Compound & Case & Method & Remark & Result \\
\hline
Zn on Hf's site near the interface of amorphous HfO2 on amorphous InGaZn4O7 & 1.0 Å into the amorphous HfO2 from interface 1, at a site bonded to 5 O, Fermi level at the VBM of amorphous InGaZn4O7, against hcp Zn and hcp Hf & r²SCAN & one site in one model; not checked against measurements & E_form(q = +2) 7.83 eV; E_form(q = +1) 8.16 eV; E_form(q = 0) 8.60 eV; E_form(q = -1) 9.33 eV; E_form(q = -2) 9.97 eV \\
Ir(Me-amd)(CO) adsorbed on Al/Ir-terminated IrAl(110) & Me-amd: N,N'-dimethylacetamidinate & RPBE//rev-vdW-DF2 & the same calculation in rev-vdW-DF2 missed its lab check & E_f [Ir(s)/CH4(g)/NH3(g)/H2O(g)/H2(g) references] 7.06 eV \\
interstitial O in amorphous In-Ga-Zn oxide (In:Ga:Zn = 1:3:6) & at a site where it rests at charge 0 as a peroxide ion, with O bonded to Ga at 1.92 Å, Zn at 2.13 Å, Zn at 2.19 Å, and O bonded to Zn at 2.08 Å, Ga at 2.08 Å, Fermi level at the conduction band minimum, against ½O2 & HISS & a learned potential made the glass; not checked against measurements, and a related check on crystals missed; one site in one model; includes a lasting rearrangement of the glass & E_form, charge state -2 -2.32 eV \\
CH2C(O)O adsorbed on Ru(0001) & - & optB88-vdW//rev-vdW-DF2 & the same calculation in rev-vdW-DF2 missed its lab check & reaction energy to form it from the gases CH4, H2O and H2 1.52 eV \\
interstitial F in amorphous InGaZnO4 of low density (5.53 g/cm³) & mean over sites, Fermi level at the conduction band minimum, against ½F2 & DD-PBE0 & a learned potential made the glass; not checked against measurements & E_form, charge state -1 -3.90 eV \\
Mo(CO)3(ads) on Mo5Si3(110) with Si termination & - & optB88-vdW//rev-vdW-DF2 & the same calculation in rev-vdW-DF2 missed its lab check & reaction energy to form it from solid molybdenum and gaseous CH4, H2O and H2 3.99 eV \\
Ir(cyclo[CCH2CH2CHCHCH2CH2CH])(acac) adsorbed on Ir(111) & acac: acetylacetonate & r²SCAN+rVV10//rev-vdW-DF2 & the same calculation in rev-vdW-DF2 missed its lab check & reaction energy to form it from solid iridium and gaseous CH4, H2O and H2 12.26 eV \\
BC(ads) on NbSi2(10-12) with Si termination & - & r²SCAN+rVV10//rev-vdW-DF2 & the same calculation in rev-vdW-DF2 missed its lab check & reaction energy to form it from the gases BH3, CH4 and H2 0.34 eV \\